Relaxed structures from a DFT study of O on S's site near the interface of amorphous HfO2 on monolayer MoS2

They can include metastable forms and reference structures, such as a clean host or a free molecule. Learned potentials proposed many of the starting structures, and made any amorphous part.

A periodic cell (H8Hf46Mo16O97S31, charge -2), relaxed in r2SCAN+rVV10:
198
Lattice="12.6898 0 0 0 10.9897 0 0 0 19.6023" pbc="T T T"
S 4.482 1.475 1.376
S 1.33 1.457 1.534
S 7.658 1.45 1.499
S 2.925 4.211 1.538
S 6.071 4.196 1.514
S 9.289 4.188 1.524
S 12.447 4.193 1.542
S 10.853 6.936 1.511
S 1.347 6.959 1.525
S 4.475 6.984 1.548
S 7.661 6.951 1.509
S 2.924 9.734 1.504
S 6.093 9.743 1.52
S 9.271 9.717 1.53
S 12.474 9.721 1.489
S 10.862 1.465 1.574
Mo 2.974 0.59 3.031
Mo 6.009 0.583 3.026
Mo 4.489 3.227 3.033
Mo 10.909 8.797 3.039
Mo 12.448 0.51 3.094
Mo 9.231 0.552 3.081
Mo 1.365 3.292 3.099
Mo 7.683 3.299 3.054
Mo 10.84 3.301 3.113
Mo 2.917 6.023 3.092
Mo 6.075 6.033 3.065
Mo 9.237 6.014 3.062
Mo 12.454 6.039 3.074
Mo 1.344 8.803 3.061
Mo 4.521 8.839 3.07
Mo 7.632 8.787 3.057
O 4.502 1.469 4.094
S 1.376 1.439 4.615
S 7.598 1.468 4.613
S 2.979 4.168 4.649
S 6.063 4.17 4.599
S 9.24 4.213 4.644
S 12.456 4.221 4.642
S 1.353 6.967 4.63
S 4.514 6.981 4.617
S 7.66 6.958 4.606
S 10.833 6.957 4.587
S 9.265 9.661 4.56
S 12.473 9.673 4.615
S 2.944 9.765 4.616
S 6.076 9.771 4.628
S 10.822 1.439 4.656
H 8.993 10.126 6.635
H 11.417 7.423 6.775
H 8.973 3.389 7.129
O 2.501 2.037 7.258
O 11.91 10.671 7.307
O 12.049 2.576 7.391
H 6.285 5.42 7.38
O 12.18 7.5 7.369
O 9.15 10.751 7.359
Hf 10.71 1.19 7.491
O 1.581 4.744 7.628
O 6.684 6.286 7.57
O 3.64 6.598 7.637
O 5.324 3.853 7.797
O 4.301 9.765 7.836
O 8.918 2.816 7.916
O 1.901 9.75 7.987
Hf 3.587 4.705 8.248
Hf 3.094 0.491 8.312
O 5.163 1.067 8.261
Hf 1.04 2.835 8.355
O 11.016 4.969 8.367
Hf 12.655 9.271 8.407
O 7.554 8.952 8.487
Hf 6.587 2.571 8.642
Hf 0.096 5.807 8.56
Hf 3.252 8.191 8.648
Hf 5.975 10.192 8.842
O 1.301 7.477 9.09
O 7.492 0.654 9.246
O 1.046 1.088 9.308
Hf 7.191 7.021 9.264
O 10.431 0.724 9.415
O 9.104 6.409 9.428
O 10.705 8.833 9.422
Hf 9.099 10.046 9.386
O 2.987 3.187 9.591
O 7.462 4.391 9.567
Hf 9.596 4.377 9.608
O 5.288 8.057 9.59
O 0.608 4.242 9.933
O 3.682 5.551 10.145
O 3.169 0.157 10.322
O 12.175 6.527 10.442
O 0.443 9.677 10.37
O 5.948 2.517 10.516
O 11.121 3.178 10.585
O 3.056 8.274 10.787
O 5.791 10.55 10.78
Hf 10.204 7.336 10.939
O 8.436 8.519 10.853
O 8.556 2.634 11.003
O 6.499 6.208 11.107
Hf 1.166 0.497 11.196
Hf 0.872 7.903 11.186
Hf 10.308 1.545 11.3
Hf 4.613 6.935 11.312
O 8.872 10.911 11.309
Hf 7.103 1.046 11.42
Hf 2.906 4.002 11.427
O 10.245 5.321 11.388
Hf 6.832 4.142 11.553
Hf 12.188 4.664 11.635
Hf 4.034 10.159 11.852
O 1.495 5.46 11.97
O 1.782 2.289 12.093
O 11.635 8.24 12.133
O 12.042 0.742 12.19
O 4.863 4.262 12.26
O 5.247 8.583 12.487
O 2.078 10.233 12.501
Hf 8.255 9.282 12.761
O 6.853 2.421 13.034
O 8.192 4.664 13.03
O 9.278 7.379 12.994
O 1.505 7.883 13.05
O 4.542 0.589 13.058
O 3.753 6.548 13.158
O 7.141 10.871 13.185
O 9.806 1.683 13.289
O 12.312 3.577 13.368
O 9.952 9.82 13.517
O 2.772 4.027 13.674
O 12.196 6.151 13.671
Hf 1.783 6.072 14.005
Hf 11.178 0.351 14.135
Hf 1.323 2.589 14.14
Hf 11.055 7.934 14.068
O 6.025 5.95 14.185
Hf 8.536 3.004 14.283
Hf 5.039 7.751 14.342
Hf 4.634 4.473 14.442
Hf 8.062 6.274 14.396
O 7.197 8.305 14.399
Hf 1.604 9.446 14.394
Hf 5.902 0.872 14.456
O 12.255 9.584 14.544
O 1.712 0.533 14.665
O 3.556 9.082 14.845
O 4.784 2.497 15.111
O 10.005 6.164 15.141
Hf 11.569 4.774 15.186
O 12.444 1.751 15.336
O 0.94 4.557 15.33
O 1.349 7.529 15.395
O 7.531 1.776 15.54
O 10.191 3.261 15.454
O 7.817 4.519 15.505
O 3.43 5.818 15.483
O 5.71 10.273 15.657
O 10.186 0.522 15.804
O 9.94 8.697 15.874
O 2.263 2.589 16.1
O 11.993 6.527 16.446
O 5.249 7.78 16.365
O 7.862 6.915 16.472
O 5.295 4.5 16.569
Hf 7.088 8.87 16.614
O 1.643 9.67 16.648
Hf 1.284 0.713 16.714
Hf 3.904 9.507 16.855
Hf 11.228 2.076 17.038
Hf 4.236 2.459 17.081
Hf 10.177 7.107 17.126
O 8.083 10.515 17.134
O 11.837 4.07 17.157
O 3.349 0.523 17.275
Hf 1.23 3.978 17.3
Hf 7.214 5.054 17.336
Hf 0.829 7.723 17.27
O 12.079 0.113 17.39
Hf 10.263 10.178 17.363
Hf 7.747 1.532 17.52
Hf 3.813 5.986 17.458
O 1.636 5.916 17.847
O 3.062 7.908 17.789
O 5.799 1.565 17.878
O 11.606 8.471 17.926
O 0.547 2.2 17.998
O 3.257 3.993 18.03
O 7.848 3.416 18.119
O 5.654 9.404 18.135
O 9.755 1.247 18.179
O 9.168 5.647 18.215
O 8.946 8.507 18.246
O 5.68 6.043 18.498
H 5.849 10.202 18.647
H 9.527 4.929 18.754
H 8.829 8.393 19.197
H 5.814 6.633 19.251

A periodic cell (H8Hf46Mo16O97S31, charge +2), relaxed in r2SCAN+rVV10:
198
Lattice="12.6898 0 0 0 10.9897 0 0 0 19.6023" pbc="T T T"
S 4.505 1.369 1.393
S 7.679 1.359 1.509
S 6.081 4.117 1.522
S 9.292 4.105 1.531
S 12.477 4.105 1.549
S 10.884 6.849 1.52
S 7.678 6.863 1.528
S 9.295 9.628 1.544
S 12.486 9.609 1.533
S 1.366 1.353 1.551
S 10.883 1.37 1.564
S 2.946 4.112 1.574
S 1.376 6.855 1.568
S 4.503 6.871 1.581
S 2.945 9.627 1.553
S 6.104 9.624 1.552
Mo 6.043 0.494 3.043
Mo 12.472 0.439 3.11
Mo 3.002 0.492 3.074
Mo 9.262 0.462 3.083
Mo 4.528 3.123 3.058
Mo 1.366 3.181 3.123
Mo 7.678 3.198 3.059
Mo 10.875 3.208 3.104
Mo 2.953 5.933 3.138
Mo 6.102 5.942 3.094
Mo 9.273 5.949 3.067
Mo 12.464 5.94 3.1
Mo 1.371 8.693 3.109
Mo 4.526 8.708 3.115
Mo 7.684 8.702 3.082
Mo 10.892 8.687 3.067
O 4.532 1.366 4.108
S 1.4 1.347 4.646
S 7.634 1.378 4.619
S 10.845 1.365 4.644
S 6.093 4.073 4.623
S 9.261 4.123 4.63
S 7.694 6.868 4.632
S 10.853 6.854 4.615
S 9.29 9.594 4.595
S 12.466 9.589 4.631
S 6.103 9.67 4.644
S 2.989 4.053 4.666
S 12.46 4.118 4.659
S 1.361 6.854 4.669
S 4.549 6.864 4.671
S 2.967 9.655 4.652
H 9.046 10.109 6.711
H 11.128 7.44 7.139
O 2.453 2.033 7.163
H 9.051 3.421 7.164
O 11.857 10.659 7.221
O 12.052 2.577 7.274
O 9.121 10.829 7.345
H 6.289 5.436 7.429
O 12.066 7.523 7.353
O 6.71 6.312 7.516
Hf 10.708 1.207 7.58
O 1.57 4.777 7.57
O 3.615 6.645 7.577
O 5.307 3.897 7.757
O 4.284 9.809 7.793
O 8.961 2.804 7.91
O 1.877 9.794 7.922
O 5.143 1.103 8.234
Hf 3.577 4.752 8.248
Hf 3.075 0.525 8.295
Hf 1.014 2.867 8.315
O 10.992 4.995 8.318
Hf 12.631 9.3 8.392
O 7.548 8.992 8.458
Hf 6.563 2.597 8.648
Hf 0.079 5.833 8.551
Hf 3.23 8.236 8.612
Hf 5.957 10.223 8.832
O 1.266 7.533 9.019
O 7.479 0.69 9.237
Hf 7.186 7.059 9.243
O 1.006 1.122 9.264
O 9.095 6.439 9.411
O 10.68 8.851 9.387
Hf 9.077 10.068 9.411
O 10.48 0.702 9.46
O 2.943 3.199 9.525
O 7.459 4.403 9.534
O 5.274 8.095 9.546
Hf 9.588 4.407 9.606
O 0.562 4.265 9.867
O 3.684 5.556 10.125
O 3.137 0.183 10.293
O 0.416 9.717 10.336
O 12.179 6.554 10.43
O 5.922 2.552 10.508
O 11.11 3.194 10.562
O 3.032 8.293 10.739
O 8.423 8.549 10.838
O 5.766 10.587 10.762
Hf 10.197 7.359 10.934
O 8.542 2.666 11.007
O 6.479 6.235 11.068
Hf 1.137 0.531 11.17
Hf 0.859 7.95 11.16
Hf 10.294 1.581 11.332
Hf 4.595 6.978 11.284
O 8.858 10.945 11.311
Hf 7.08 1.076 11.419
Hf 2.927 3.992 11.421
O 10.244 5.344 11.369
Hf 6.829 4.177 11.541
Hf 12.188 4.68 11.625
Hf 4.016 10.202 11.842
O 1.506 5.427 11.938
O 1.771 2.313 12.062
O 11.625 8.278 12.117
O 12.034 0.768 12.207
O 4.865 4.276 12.257
O 5.216 8.612 12.466
O 2.047 10.255 12.468
Hf 8.253 9.313 12.757
O 4.522 0.64 13.034
O 6.841 2.451 13.03
O 8.18 4.697 13.024
O 9.272 7.407 12.98
O 1.495 7.894 13.017
O 3.749 6.564 13.133
O 7.117 10.891 13.171
O 9.798 1.704 13.308
O 12.296 3.583 13.355
O 9.947 9.846 13.528
O 12.188 6.157 13.622
O 2.778 4.029 13.657
Hf 1.786 6.081 13.969
Hf 11.176 0.366 14.144
Hf 1.319 2.604 14.124
Hf 11.06 7.951 14.05
O 6.017 5.971 14.19
Hf 8.528 3.037 14.274
Hf 5.025 7.769 14.319
Hf 5.886 0.907 14.435
Hf 4.636 4.481 14.425
Hf 8.051 6.303 14.383
O 7.184 8.338 14.386
Hf 1.602 9.466 14.366
O 12.252 9.595 14.558
O 1.704 0.555 14.656
O 3.56 9.126 14.822
O 4.789 2.526 15.13
O 9.992 6.186 15.124
Hf 11.566 4.794 15.151
O 0.934 4.575 15.304
O 12.445 1.774 15.35
O 1.388 7.544 15.363
O 7.52 1.805 15.527
O 10.183 3.287 15.462
O 7.815 4.547 15.514
O 3.429 5.822 15.467
O 5.713 10.327 15.67
O 10.18 0.558 15.829
O 9.911 8.739 15.889
O 2.267 2.611 16.101
O 11.988 6.594 16.367
O 5.247 7.82 16.355
O 7.85 6.954 16.475
O 5.289 4.522 16.613
Hf 7.089 8.923 16.567
O 1.646 9.692 16.633
Hf 1.282 0.735 16.706
Hf 3.897 9.531 16.834
Hf 11.227 2.115 17.035
Hf 4.234 2.48 17.09
Hf 10.166 7.124 17.092
O 11.834 4.119 17.152
Hf 0.829 7.75 17.222
O 8.081 10.55 17.196
O 3.344 0.548 17.299
Hf 1.227 4.006 17.274
Hf 7.191 5.096 17.321
O 12.074 0.142 17.418
Hf 3.805 6.006 17.43
Hf 10.261 10.198 17.362
Hf 7.751 1.582 17.49
O 1.621 5.945 17.843
O 3.073 7.935 17.806
O 5.808 1.587 17.923
O 11.612 8.472 17.942
O 0.545 2.238 18.014
O 3.249 4.016 18.06
O 5.658 9.458 18.145
O 9.75 1.311 18.216
O 7.813 3.465 18.165
O 9.175 5.684 18.245
O 8.962 8.517 18.268
O 5.67 6.159 18.528
H 5.858 10.349 18.475
H 9.556 4.859 18.569
H 5.825 7.056 18.853
H 8.833 8.269 19.187

A periodic cell (H8Hf46Mo16O97S31, charge +1, net moment 1 μB), relaxed in r2SCAN+rVV10:
198
Lattice="12.6898 0 0 0 10.9897 0 0 0 19.6023" pbc="T T T"
S 4.49 1.372 1.392
S 1.346 1.355 1.544
S 7.663 1.36 1.507
S 6.066 4.118 1.518
S 9.277 4.106 1.531
S 12.457 4.107 1.545
S 7.663 6.867 1.524
S 10.866 6.851 1.516
S 2.928 9.631 1.54
S 6.089 9.629 1.548
S 9.277 9.633 1.543
S 12.467 9.614 1.526
S 10.866 1.372 1.563
S 2.928 4.114 1.566
S 1.357 6.859 1.557
S 4.485 6.875 1.572
Mo 6.025 0.497 3.042
Mo 12.455 0.44 3.106
Mo 2.984 0.493 3.064
Mo 9.245 0.464 3.086
Mo 4.51 3.126 3.053
Mo 1.349 3.184 3.115
Mo 7.662 3.199 3.059
Mo 10.86 3.209 3.106
Mo 2.934 5.937 3.128
Mo 6.084 5.944 3.089
Mo 12.45 5.944 3.095
Mo 9.257 5.95 3.068
Mo 1.355 8.698 3.098
Mo 4.509 8.713 3.107
Mo 7.667 8.703 3.081
Mo 10.875 8.689 3.064
O 4.512 1.369 4.112
S 1.38 1.347 4.643
S 7.613 1.379 4.623
S 10.83 1.365 4.649
S 6.073 4.076 4.621
S 9.244 4.124 4.633
S 7.675 6.869 4.632
S 10.838 6.857 4.616
S 9.272 9.592 4.596
S 12.453 9.588 4.629
S 2.949 9.661 4.649
S 6.082 9.671 4.644
S 2.972 4.058 4.662
S 12.448 4.123 4.658
S 1.347 6.861 4.665
S 4.528 6.87 4.665
H 9.028 10.114 6.704
H 11.165 7.438 7.1
O 2.465 2.031 7.191
H 9.036 3.414 7.164
O 11.874 10.659 7.246
O 12.058 2.574 7.3
H 6.288 5.434 7.433
O 12.089 7.518 7.367
O 9.131 10.816 7.354
O 6.703 6.31 7.532
Hf 10.717 1.201 7.572
O 1.579 4.771 7.587
O 3.623 6.636 7.599
O 5.315 3.891 7.772
O 4.293 9.801 7.806
O 8.952 2.807 7.919
O 1.887 9.786 7.943
O 5.153 1.098 8.245
Hf 3.084 0.522 8.305
Hf 1.027 2.859 8.325
Hf 3.583 4.743 8.26
O 11.002 4.989 8.333
Hf 12.641 9.294 8.404
O 7.553 8.985 8.468
Hf 0.087 5.824 8.561
Hf 3.239 8.229 8.626
Hf 6.572 2.595 8.653
Hf 5.964 10.218 8.841
O 1.278 7.522 9.04
O 7.486 0.684 9.245
O 1.017 1.117 9.282
Hf 7.19 7.05 9.254
O 9.101 6.437 9.418
O 10.688 8.85 9.4
Hf 9.084 10.065 9.413
O 10.475 0.707 9.459
O 7.462 4.407 9.547
O 2.962 3.2 9.552
Hf 9.594 4.404 9.611
O 5.281 8.091 9.563
O 0.577 4.263 9.887
O 3.687 5.561 10.138
O 3.148 0.18 10.307
O 12.181 6.55 10.438
O 0.426 9.709 10.351
O 5.93 2.548 10.515
O 11.114 3.193 10.572
O 3.041 8.293 10.756
O 8.428 8.546 10.846
O 5.774 10.582 10.773
Hf 10.202 7.356 10.939
O 8.547 2.662 11.011
O 6.487 6.233 11.083
Hf 1.147 0.527 11.182
Hf 0.866 7.94 11.171
Hf 10.3 1.577 11.331
Hf 4.603 6.973 11.297
O 8.864 10.94 11.317
Hf 7.089 1.073 11.425
Hf 2.925 3.997 11.426
O 10.247 5.342 11.378
Hf 6.834 4.172 11.549
Hf 12.192 4.677 11.63
Hf 4.022 10.197 11.85
O 1.506 5.44 11.951
O 1.777 2.31 12.077
O 11.631 8.272 12.125
O 12.039 0.766 12.208
O 4.868 4.276 12.264
O 5.225 8.61 12.478
O 2.058 10.254 12.483
Hf 8.257 9.31 12.761
O 4.529 0.635 13.043
O 6.847 2.448 13.036
O 8.186 4.694 13.031
O 9.276 7.405 12.987
O 1.5 7.895 13.029
O 3.753 6.564 13.145
O 7.126 10.89 13.179
O 9.803 1.704 13.31
O 12.303 3.585 13.363
O 9.952 9.843 13.528
O 12.193 6.159 13.639
O 2.779 4.032 13.667
Hf 1.787 6.081 13.981
Hf 11.18 0.365 14.147
Hf 1.324 2.603 14.134
Hf 11.062 7.95 14.057
O 6.021 5.97 14.196
Hf 8.535 3.035 14.28
Hf 5.03 7.769 14.33
Hf 5.892 0.904 14.442
Hf 4.638 4.482 14.432
Hf 8.056 6.301 14.391
O 7.19 8.335 14.393
Hf 1.605 9.465 14.378
O 12.255 9.595 14.561
O 1.711 0.552 14.666
O 3.562 9.119 14.833
O 4.792 2.524 15.132
O 9.998 6.184 15.131
Hf 11.569 4.792 15.163
O 0.938 4.573 15.315
O 12.449 1.772 15.354
O 1.384 7.544 15.375
O 7.525 1.805 15.532
O 10.187 3.285 15.466
O 7.818 4.545 15.516
O 3.433 5.824 15.476
O 5.715 10.32 15.668
O 10.184 0.553 15.825
O 9.92 8.733 15.887
O 2.271 2.609 16.106
O 11.992 6.581 16.386
O 5.25 7.817 16.364
O 7.854 6.951 16.479
O 5.293 4.52 16.612
Hf 7.091 8.918 16.577
O 1.647 9.689 16.643
Hf 1.284 0.733 16.715
Hf 3.9 9.528 16.843
Hf 11.23 2.109 17.04
Hf 4.238 2.477 17.094
Hf 10.174 7.125 17.102
O 11.837 4.112 17.159
Hf 0.829 7.746 17.235
O 8.083 10.547 17.188
O 3.346 0.545 17.303
Hf 1.23 4.002 17.284
Hf 7.199 5.091 17.327
O 12.077 0.14 17.423
Hf 3.809 6.004 17.44
Hf 10.266 10.198 17.361
Hf 7.756 1.577 17.497
O 3.075 7.932 17.81
O 5.809 1.582 17.921
O 1.627 5.941 17.851
O 11.613 8.473 17.943
O 0.552 2.235 18.018
O 3.254 4.014 18.061
O 5.66 9.462 18.144
O 9.751 1.307 18.21
O 7.816 3.459 18.164
O 9.181 5.674 18.236
O 8.961 8.518 18.263
O 5.676 6.143 18.526
H 5.856 10.35 18.484
H 9.562 4.86 18.585
H 5.837 7.016 18.905
H 8.836 8.312 19.194

A periodic cell (H8Hf46Mo16O97S31, charge -1, net moment 1 μB), relaxed in r2SCAN+rVV10:
198
Lattice="12.6898 0 0 0 10.9897 0 0 0 19.6023" pbc="T T T"
S 4.448 1.44 1.378
S 1.299 1.421 1.532
S 7.625 1.42 1.501
S 2.882 4.178 1.545
S 6.03 4.174 1.508
S 9.244 4.159 1.536
S 12.413 4.166 1.539
S 1.311 6.928 1.528
S 4.444 6.946 1.544
S 7.627 6.925 1.51
S 10.825 6.906 1.508
S 2.886 9.701 1.51
S 6.053 9.702 1.533
S 9.236 9.696 1.533
S 12.424 9.685 1.509
S 10.827 1.435 1.571
Mo 2.94 0.559 3.038
Mo 5.98 0.562 3.03
Mo 4.463 3.194 3.034
Mo 10.84 8.747 3.047
Mo 9.199 0.524 3.086
Mo 12.419 0.497 3.1
Mo 1.311 3.25 3.1
Mo 7.62 3.257 3.055
Mo 10.822 3.269 3.113
Mo 2.889 6.006 3.096
Mo 6.04 6.006 3.068
Mo 9.215 6.006 3.062
Mo 12.418 6.008 3.079
Mo 1.315 8.766 3.07
Mo 4.468 8.786 3.078
Mo 7.621 8.758 3.064
O 4.468 1.438 4.101
S 1.345 1.408 4.628
S 7.563 1.438 4.621
S 2.936 4.134 4.643
S 6.023 4.143 4.606
S 9.199 4.183 4.631
S 12.421 4.192 4.649
S 1.317 6.933 4.641
S 4.481 6.942 4.631
S 7.628 6.928 4.614
S 10.803 6.92 4.601
S 9.228 9.641 4.577
S 12.422 9.641 4.611
S 2.908 9.731 4.625
S 6.037 9.733 4.624
S 10.79 1.416 4.657
H 8.999 10.122 6.663
H 11.331 7.434 6.884
H 9 3.397 7.14
O 2.502 2.038 7.239
O 11.912 10.671 7.289
O 12.064 2.577 7.359
H 6.293 5.422 7.411
O 12.163 7.51 7.371
O 9.156 10.773 7.36
Hf 10.723 1.196 7.521
O 1.593 4.755 7.618
O 6.7 6.293 7.562
O 3.647 6.611 7.634
O 5.332 3.868 7.794
O 4.311 9.781 7.826
O 8.939 2.814 7.918
O 1.909 9.766 7.975
Hf 3.103 0.506 8.312
O 5.173 1.079 8.258
Hf 1.047 2.845 8.345
Hf 3.597 4.718 8.261
O 11.022 4.979 8.353
Hf 12.662 9.283 8.408
O 7.566 8.964 8.481
Hf 6.595 2.581 8.648
Hf 0.105 5.814 8.563
Hf 3.259 8.208 8.641
Hf 5.983 10.201 8.843
O 1.304 7.496 9.074
O 7.502 0.664 9.248
O 1.048 1.101 9.302
Hf 7.204 7.032 9.263
O 10.457 0.72 9.431
O 9.116 6.421 9.426
O 10.712 8.841 9.418
Hf 9.106 10.053 9.398
O 2.988 3.192 9.586
O 7.475 4.398 9.563
Hf 9.609 4.389 9.609
O 5.299 8.073 9.582
O 0.602 4.251 9.914
O 3.701 5.552 10.151
O 3.175 0.169 10.32
O 12.191 6.537 10.444
O 0.449 9.692 10.366
O 5.955 2.529 10.518
O 11.129 3.184 10.582
O 3.063 8.284 10.775
O 5.797 10.562 10.78
Hf 10.217 7.344 10.94
O 8.446 8.529 10.851
O 8.565 2.644 11.008
O 6.507 6.218 11.101
Hf 1.173 0.51 11.192
Hf 0.883 7.92 11.181
Hf 10.318 1.557 11.312
Hf 4.623 6.955 11.305
O 8.882 10.921 11.313
Hf 7.111 1.055 11.422
Hf 2.934 3.999 11.435
O 10.259 5.33 11.384
Hf 6.848 4.153 11.553
Hf 12.203 4.669 11.634
Hf 4.043 10.175 11.854
O 1.514 5.445 11.966
O 1.796 2.296 12.092
O 11.648 8.253 12.132
O 12.054 0.752 12.196
O 4.883 4.258 12.271
O 5.25 8.595 12.487
O 2.083 10.24 12.495
Hf 8.27 9.292 12.761
O 6.867 2.43 13.036
O 8.206 4.675 13.03
O 9.292 7.388 12.992
O 1.519 7.885 13.042
O 4.55 0.61 13.053
O 3.768 6.551 13.149
O 7.148 10.877 13.183
O 9.819 1.69 13.297
O 12.322 3.579 13.368
O 9.966 9.829 13.521
O 2.791 4.027 13.678
O 12.21 6.153 13.66
Hf 1.799 6.073 13.996
Hf 11.193 0.355 14.138
Hf 1.337 2.594 14.14
Hf 11.071 7.939 14.065
O 6.039 5.956 14.19
Hf 8.551 3.015 14.281
Hf 5.047 7.753 14.338
Hf 4.652 4.473 14.442
Hf 8.074 6.284 14.394
O 7.207 8.315 14.397
Hf 1.617 9.452 14.388
Hf 5.913 0.884 14.451
O 12.268 9.587 14.55
O 1.725 0.538 14.666
O 3.571 9.094 14.84
O 4.802 2.505 15.123
O 10.017 6.17 15.137
Hf 11.584 4.779 15.178
O 12.46 1.758 15.343
O 0.954 4.563 15.326
O 1.374 7.533 15.387
O 7.543 1.787 15.536
O 10.204 3.269 15.459
O 7.831 4.527 15.508
O 3.449 5.826 15.479
O 5.725 10.291 15.659
O 10.199 0.532 15.809
O 9.947 8.708 15.876
O 2.28 2.594 16.104
O 12.007 6.544 16.425
O 5.264 7.795 16.365
O 7.874 6.928 16.474
O 5.309 4.506 16.587
Hf 7.102 8.887 16.597
O 1.657 9.675 16.646
Hf 1.297 0.719 16.715
Hf 3.916 9.513 16.849
Hf 11.242 2.087 17.038
Hf 4.251 2.462 17.089
Hf 10.19 7.113 17.116
O 11.851 4.084 17.159
O 8.096 10.526 17.151
O 3.361 0.53 17.286
Hf 1.245 3.985 17.295
Hf 7.223 5.067 17.331
Hf 0.843 7.73 17.257
O 12.092 0.121 17.401
Hf 10.277 10.185 17.359
Hf 7.765 1.549 17.509
Hf 3.825 5.992 17.452
O 1.648 5.924 17.848
O 3.081 7.916 17.796
O 5.817 1.566 17.894
O 11.623 8.471 17.93
O 0.563 2.212 18.005
O 3.27 4 18.041
O 7.848 3.431 18.134
O 5.671 9.432 18.135
O 9.766 1.267 18.187
O 9.186 5.655 18.22
O 8.968 8.511 18.249
O 5.693 6.077 18.504
H 5.864 10.28 18.561
H 9.553 4.899 18.693
H 5.854 6.799 19.123
H 8.845 8.376 19.195
